When N2H4* → 2 NH2* on F-precovered Rh(111) (11.9 F/nm²) (in-plane cell area 1.01 nm²) is calculated with RPBE//rev-vdW-DF2 (remark: the layer rearranges into a higher form than its reference, and a lower one may exist), the reverse activation barrier from the separately adsorbed products is 1.25 eV.

When antipolar orthorhombic ZrO2 (space group Pbca) in which vanadium substitutes for 3.12% of the cations and nitrogen for 1.56% of the anions (zero pressure, one Zr31VO63N SQS) is calculated with PBEsol (remark: not checked against measurements), the relative energy with respect to the ferroelectric Pca2_1 phase is -6.8 meV per formula unit.

When an Ir atom occupying a Zr lattice site (IrZr) in baddeleyite (ZrO2) (μ_tot(q = -4) = 1 μB, μ_tot(q = -5) = 0 μB) is calculated with r²SCAN (remark: it has rearranged away from the named sites; one charge is never the lowest (negative U); the host also self-traps holes; from an extrapolated curve; such barriers missed their lab check, and real ones can be far lower), the classical hole capture barrier at charge -5 from the configuration coordinate diagram is 1.92 eV.

When an O atom (bonded to 3 Ga; 3.97 Å from the defect) at an O vacancy (charge 0; the missing O was bonded to 2 Ga and 1 Zn; nearest metals Ga at 1.4 Å, Zn at 1.7 Å, Ga at 1.8 Å, Zn at 3.3 Å and Ga at 3.5 Å) in Ga-Zn-O in the amorphous phase (Ga:Zn at. ratio 2:1) is calculated with r²SCAN (remark: such values missed their lab check; a learned potential made the glass), the ¹⁷O quadrupolar coupling constant C_Q is 5.06 MHz and the quadrupolar asymmetry parameter η_Q is 0.62.

We ran G0W0@r2SCAN + r2SCAN relaxation energies on an interstitial Ru atom (Ru_{i}) in ZrPbO3 (Pbam) (remark: a lower state may be missing; less sure for a partly filled d or f shell; a charge may not be stable; the host's gap is unsure; not converged with the cell's size; not checked against measurements) and found that its transition level (4−/2−) above E_v is 3.86 eV.

We ran RPBE on diffusion of the interstitial B along the Σ5 (210)[001] symmetric tilt grain boundary in fluorite NiSi2 (remark: not checked against measurements; some host atoms leave their sites in the lowest form) and found that its segregation energy of the defect from the NiSi2 lattice interior (negative = trapped at the boundary) is -2.96 eV.

We ran r2SCAN+rVV10 on a bilayer of WSiGeN4 (N-Si-N-W-N-Ge-N from the bottom) on WSi2N4 with its upper layer shifted 7/12 of the cell's long diagonal from AbBcBbA AbBcBbA stacking (sites lettered from the bottom, anions in capitals, strained to a common lattice, AbBcBbA BcCaCcB is at 1/3) (remark: not checked against measurements) and found that its relative stacking energy (reference: AbBcBbA BcCaCcB) is 7.44 meV per unit cell, its d_int (distance between the layers' facing atomic planes) is 3.039 Å and its potential step ΔV (upper minus lower vacuum) is -649.6 mV.

When the gas-phase dissociative ionization e⁻ + WO(NMe2) → WO + NMe2⁺ (rearranged) + 2 e⁻ is calculated with B2GP-PLYP-D3(BJ)//ωB97X-D3(BJ) (remark: not checked against measurements; a ground state's spin is unsure), the 0 K thermochemical threshold energy is 9.33 eV.

We ran r²SCAN on an H that isn't a hydroxyl's at an O vacancy holding one H (charge 0; with one electron trapped on metals) in amorphous oxide with a metal composition of In:Ga:Zn = 1:4:1 (remark: not checked against measurements; a learned potential made the glass; such forms are almost never the stable ones; most sites may ionize in a larger cell; some sites aren't minima in HSE06; some sites have a separate and much higher structure than the next lower charge's) and found that its average isotropic ¹H hyperfine coupling constant over 21 sites is 78 MHz, its lowest ¹H Fermi contact hyperfine coupling among 21 sites is -20 MHz, its isotropic ¹H HFCC (max. of 21 sites) is 635 MHz, its 1σ dispersion in the isotropic part of the ¹H hyperfine tensor over 21 sites is 148 MHz, its ⟨A_iso⟩ for ¹H over the 4 sites bonded to 1 Ga is 37 MHz and its ⟨A_iso⟩ for ¹H over the 9 sites bonded to 2 Ga is 99 MHz.

We ran HISS on N on O's site next to interstitial H in alpha-quartz SiO2 (P3221) (net spin 1 μB at charge -1 and 0 μB at charge -2, in a metastable form at charge -2) (remark: one charge is never the lowest (negative U); the pair isn't bound at some charges; the carrier changes its orbital on the way; one vibration describes it poorly; from an extrapolated curve; such barriers missed their lab check, and real ones can be far lower) and found that its Marcus activation energy for electron capture by the defect in charge state -1 is 0.15 eV and its hole capture barrier from Marcus theory (initial charge state -2) is 0.93 eV.

When the abstraction Nb(CH3)3Cl2(g) + Cl(g) → Nb(CH2)(CH3)2Cl2(g) + HCl(g) is calculated with r2SCAN-D4//ωB97X-D3(BJ) (remark: the same calculation in ωB97M-V missed its lab check on transition metals' reaction enthalpies; a species has a lower, rearranged form), the Δ_rH(298 K) is -42.3 kJ mol⁻¹.

When a C atom (in C3H9Si; bonded to 3 H and Si; C-Si 1.86 Å; one of 2 alike) of the adsorbed product of the step SiMe3(NMe2) → SiMe3* + NMe2* on clean (10-10) surface of GaN (adsorbed at a surface density of 1.01 × 10¹⁴ per cm²) is calculated with r2SCAN ΔSCF on r2SCAN+rVV10 geometries (remark: not checked against measurements; the product may have lower forms), the C 1s XPS binding energy shift due to initial-state effects, relative to C attached to 3 H and Si in N-(trimethylsilyl)dimethylamine (TMSDMA) vapor is 0.28 eV.

When •Si≡(Ge,O,Si) dangling bond near the interface of the HfO2/SiO2/Si0.5Ge0.5(001) stack with the Si0.5Ge0.5 strained to Si (0.7 Å into the Si0.5Ge0.5 from interface 1, the upper (001) face of Si0.5Ge0.5 against SiO2, total charge +1, reaction: Si-H → bare Si + H in a nearby bond) is calculated with r²SCAN (remark: one path at one site in one model; the same calculation in HSE06 missed its lab check), the activation energy of the reverse reaction is 0.79 eV.

We ran rev-vdW-DF2 on NiCl_ad on the NiSi(111) facet terminated by both Ni and Si and already bearing Cl adatoms at an areal density of 6.9 nm⁻² (in-plane cell area 1.16 nm²) (remark: this method missed its lab check on clean surfaces; the layer rearranges into a higher form than its reference, and a lower one may exist) and found that its formation energy with Ni(s), HCl(g) and H2(g) as reference states is -0.79 eV and its change in adsorption energy relative to the clean surface (positive = weaker binding) is 1.11 eV.

We ran HSE06 ΔSCF on r2SCAN geometries on an O atom (neighbours Zn at 1.89 Å (which has 4 O), Zn at 1.95 Å (4 O), Zn at 1.98 Å (4 O), Zn at 2.05 Å (4 O); 3.9 Å from the defect) at an O vacancy (charge +2; the missing O was bonded to 2 In and 2 Zn; nearest metals In at 2.2 Å, Zn at 2.2 Å, In at 2.4 Å, Zn at 2.5 Å and Zn at 3.2 Å) in In-Zn-O in the amorphous phase (In:Zn at. ratio 1:5) (remark: not checked against measurements; a learned potential made the glass; the structure isn't a minimum in HSE06; without the cell's charged background, about 0.2 eV higher per unit of positive charge) and found that its O 1s BE shift vs. mean O BE of the defect-free film is 0.06 eV.

When the reaction Al(acac)Cl2* → AlCl2* + acac* on Al-terminated NiAl(100) (acac: acetylacetonate) is calculated with harmonic transition-state theory on RPBE//rev-vdW-DF2 (remark: DFT didn't follow the whole path), the 300 °C reverse rate constant per site at unit coverages, log10(k/s⁻¹) is 10.6 and the base-10 logarithm of the reactive sticking coefficient at 300 °C is 0.0.